Simulation summary

Compound & Space group & Method & Shear modulus [GPa] & Young's modulus [GPa] \\
\hline
monoclinic ordered In$_{0.5}$Ga$_{1.5}$O$_{3}$ & Cm & r²SCAN & 66 & 175 \\
C15 HfNi$_{2}$ & - & r²SCAN & 95 & 245 \\
monoclinic Bi$_{2}$O$_{2}$(SO$_{4}$) & C2/c & r2SCAN+rVV10 & 44 & 116 \\
tetragonal ZrCoGa$_{5}$ & P4/mmm & r2SCAN+rVV10 & 67 & 170 \\
rhombohedral Zn$_{3}$Al$_{2}$Te$_{6}$ & R3 & r²SCAN & 21 & 53 \\
stannite Cu$_{2}$CdGeTe$_{4}$ & - & PBEsol & 21 & 57 \\
hexagonal CsMgI$_{3}$ & P6$_{3}$/mmc & r2SCAN+rVV10 & 5 & 13 \\
CuAl7W12O48 & P1 & r²SCAN & 39 & 84 \\
CaLaAuSi₃ & Fmmm & r²SCAN & 56 & 137 \\
Rh2Pt & Pnma & r²SCAN & 134 & 346 \\
triclinic Hg$_{7}$Cd$_{8}$MoSe$_{8}$S$_{8}$ & P1 & r2SCAN+rVV10 & 11 & 31 \\
cubic CuAl$_{7}$ & Fm$\bar{3}$m & r²SCAN & 55 & 140 \\